crystal; symmetry; functional; remark; formation energy [eV per atom]
Mg2Ti2Pd; I4/mmm; r2SCAN; -; -0.1
VNbC2; R-3m; r2SCAN-L; -; -0.6
Cu4LiI5; R-3m; PBEsol; -; -0.3
WNi2Al; P63/mmc; SCAN; doubtful: it includes the strain energy of another functional's geometry; -0.2
Pb4MgSe2Te3; R3m; MACE-MPA-0 (machine-learned potential); -; -0.6
Cs2Cd2OSe2; C2/m; OFR2; -; -1.1
MgScIrSn; F-43m; PBEsol; -; -0.6
Hg4SSe2Te; P-4m2; PBEsol; -; -0.2
germylrubidium (RbGeH3); R3m; PBEsol; -; -0.1
BiIn3S2Te4; R3m; LDA; doubtful: it includes the strain energy of another functional's geometry; -0.3
ScHfSn; P4/nmm; LDA; doubtful: it includes the strain energy of another functional's geometry; -0.5
Tl2NaInF6; I4/m; r2SCAN; -; -2.5
KNa5H4F2; Cm; SevenNet-0 (machine-learned potential); -; -1.0
Co3MoN4; Pmn21; r2SCAN; -; 0.0
CsRbGeBr2Cl2; I4mm; HSE06; -; -1.5
Pt2PdSn; P4/mmm; SOGGA; -; -0.5
TaMo5; C2/m; HSE06; doubtful: it includes the strain energy of another functional's geometry; -0.1
Ta3TiMo2; P4/mmm; MACE-MPA-0 (machine-learned potential); -; -0.1
Zr2InAs; R3m; LDA; -; -0.7
ScPtIn; P-62m; r2SCAN; -; -1.0
SbGaO3; Pcca; PBEsol; -; -1.6
HfSn3Se8; P-3m1; rVV10; -; -0.5
niobium diantimonide (NbSb2); Immm; HSE06; -; 0.3
RbVSe2; I-4m2; r2SCAN; -; -1.1